{"formula": "GePb2C2Sn", "sg": "Imm2, orthorhombic", "xc": "PET-MAD-S 1.6 (machine-learned potential)", "E_f [eV/atom]": 0.96}
{"formula": "BiOI", "sg": "Pnma, orthorhombic", "xc": "r2SCAN+rVV10", "harmonic average of the effective mass of holes over crystal directions [mₑ]": 0.786}
{"formula": "Fe3Sn", "sg": "P63/mmc, hexagonal", "case": "spin polarisation off", "xc": "PW91", "remark": "doubtful: it includes the strain energy of another functional's geometry", "energy relative to the ferromagnetically initialized state [meV per Fe atom]": 452.5}
{"formula": "ZnSnBr6", "case": "sheet, +1% biaxial strain in its plane", "xc": "PBEsol", "remark": "doubtful", "harmonic average of the effective mass of holes over crystal directions [mₑ]": 2.563}